First-principles data

## Sn2Ge2Se3Te (Pm)
rev-vdW-DF2 results
V/N: 26.7 Å3/atom

## Ca3SSe2 (P-6m2)
PBE+D3 results
V/N: 25.1 Å3/atom

## CuCrSnS4 (Imma)
DFT-PBEsol results
V/N: 18.3 Å3/atom

## SnPbSTe (Pmm2), -1.5% biaxial strain in the (001) plane
MACE-MPA-0 (machine-learned potential) results
V/N: 31.3 Å3/atom